## first transition state in the aqueous cleavage of the Zr-O bond of Zr(OH)3-OZr(OH)3 (a cluster model of ZrO2) by two HF, 3 further explicit waters, etchant at 1 mol/L, its parts already together, a path on which the metal first binds the new group; at this point: Zr-F forms
B3LYP-D4/C-PCM results
Zr-O distance (bond to the leaving group): 2.012 Å
magnitude of the imaginary frequency: 73 cm-1
Zr-F distance (forming bond): 3.259 Å
angle between the forming bond and the bond to the leaving group: 82 degrees

## third TS in breaking the Zr-O bond of the ZrO2 model cluster Zr(OH)3-OZr(OH)3 with F⁻ ions in water, 1 further explicit water, etchant at 1 mol/L, a path on which the metal first binds the new group; at this point: Zr-O breaks
B3LYP-D4/C-PCM results
Zr-O distance (bond to the leaving group): 2.895 Å
magnitude of the imaginary frequency: 116 cm-1